tetragonal NbScTi (#129); r2SCAN with spin–orbit coupling; local orbital moment on Ti for spin quantisation along the c axis: -0.026 μ_B; Ti orbital moment for magnetization along [1 −1 0]: -0.023 μ_B
orthorhombic CaFe2Si3 (#63); r2SCAN with spin–orbit coupling; Fe orbital magnetic moment (spin quantization axis along a): 0.038 μ_B; Fe orbital moment for magnetization along the b axis: 0.038 μ_B
YTi2In4 (I4/mmm); r2SCAN with spin–orbit coupling; local orbital moment on Ti for spin quantisation along the c axis: -0.034 μ_B; Ti orbital magnetic moment (spin quantization axis along a): -0.032 μ_B
Mn2Fe5Al (I4/mmm); r2SCAN with spin–orbit coupling; local orbital moment on Mn for spin quantisation along the c axis: 0.006 μ_B; local orbital moment on Al for spin quantisation along the c axis: -0.002 μ_B; Mn orbital magnetic moment (spin quantization axis along a): 0.009 μ_B; Al orbital magnetic moment (spin quantization axis along a): -0.002 μ_B
rhombohedral AgCrTe2 (#160); r2SCAN with spin–orbit coupling; Cr orbital magnetic moment (spin quantization axis along a): 0.014 μ_B
rhombohedral Cu2La2Ni15 (#166); r2SCAN with spin–orbit coupling; local orbital moment on La for spin quantisation along the c axis: -0.011 μ_B; La orbital magnetic moment (spin quantization axis along a): -0.007 μ_B
tetragonal CoFeTi6 (#139); r2SCAN with spin–orbit coupling; local orbital moment on Fe for spin quantisation along the c axis: 0.020 μ_B; Fe orbital magnetic moment (spin quantization axis along a): 0.022 μ_B
rhombohedral CrFe3W2 (#166); r2SCAN with spin–orbit coupling; local orbital moment on W for spin quantisation along the c axis: 0.002 μ_B; W orbital magnetic moment (spin quantization axis along a): -0.004 μ_B
rhombohedral CoMo3Zr2 (#166); r2SCAN with spin–orbit coupling; Zr orbital magnetic moment (spin quantization axis along [0.50 1 −0.13]): -0.005 μ_B; Mo orbital magnetic moment (spin quantization axis along [0.50 1 −0.13]): 0.001 μ_B; Co orbital magnetic moment (spin quantization axis along [0.50 1 −0.13]): 0.088 μ_B
Rh2VAl (I4/mmm); r2SCAN with spin–orbit coupling; local orbital moment on V for spin quantisation along the c axis: 0.012 μ_B
CoRh4Zn2Sn (P4/mmm); r2SCAN with spin–orbit coupling; local orbital moment on Rh for spin quantisation along the c axis: 0.016 μ_B; Rh orbital magnetic moment (spin quantization axis along a): 0.011 μ_B
tetragonal Ba2Cr2CsH11 (#139); r2SCAN with spin–orbit coupling; Cr orbital magnetic moment (spin quantization axis along a): -0.017 μ_B
rhombohedral Mg2S8Sc3V (#166); r2SCAN with spin–orbit coupling; V orbital magnetic moment (spin quantization axis along [0.04 −0.04 1]): -0.034 μ_B
MnPd12Pt3 (P4/mmm); r2SCAN with spin–orbit coupling; local orbital moment on Mn for spin quantisation along the c axis: 0.012 μ_B; Mn orbital magnetic moment (spin quantization axis along a): 0.014 μ_B
double perovskite Ca2CrO6Ta; r2SCAN with spin–orbit coupling; Cr orbital magnetic moment (spin quantization axis along [1 0 −0.19]): -0.031 μ_B
tetragonal BiHfTi2 (#123); r2SCAN with spin–orbit coupling; local orbital moment on Ti for spin quantisation along the c axis: -0.027 μ_B; Ti orbital magnetic moment (spin quantization axis along a): -0.039 μ_B